Ni20Ga3B6 (Fm-3m) | r²SCAN | calculated band gap 0.00 eV
vysotskite (PdS) (P42/m) | evGW0 | calculated band gap 0.69 eV [experimental value: band gap 1.6 eV]
chalcopyrite MgGeAs2 | HSEsol | calculated band gap 1.58 eV
Sn2Sb2Te5 (P-3m1) | HSE | calculated band gap 0.44 eV
Y3Ni3Zn (Cmcm) | r²SCAN | calculated band gap 0.00 eV
α-B6O | r²SCAN+rVV10 | calculated band gap 2.12 eV
SnPbTe2 (R-3m) | evGW0 | calculated band gap 0.68 eV
Pb8Sn7TaTe16 (Cm) | r²SCAN+rVV10 | calculated band gap 0.00 eV
Ti9O2N4 (C2/m) | r²SCAN | calculated band gap 0.00 eV
Ga2Ag2TeS3 (C2) | an optimally tuned hybrid with spin-orbit coupling | calculated band gap 2.26 eV
Ta12Ag3LiO32 (P222) | HSE | calculated band gap 3.77 eV
Sc5Sb3S (P6_3/mcm) | r²SCAN+rVV10 | calculated band gap 0.00 eV